At the HSE level, Bi2OF4 (C2/c) shows a computed band gap of 5.72 eV. At the G0W0 with spin-orbit coupling level, As₁₁Bi₅O₂₃ (P1) shows a computed band gap of 3.62 eV. According to r²SCAN, La₃ZnO₆ (lanthanum zinc oxide) (Cmc2₁) has a computed band gap of 0.00 eV. At the HSE level, MnNbO5 (P4/n) shows a computed band gap of 2.72 eV. At the r²SCAN level, Zn₆Sc₅N₉ (zinc scandium nitride) (R3̄m) shows a computed band gap of 0.11 eV. At the r2SCAN+rVV10 level, SrCaNi2B2N2 (P21/m) shows a computed band gap of 0.00 eV. At the HSE level, BaMg3Ga2Ge2O10Cl2 (P-1) shows a computed band gap of 5.64 eV. According to HSE, AcBrS (P2₁/c) has a computed band gap of 4.12 eV.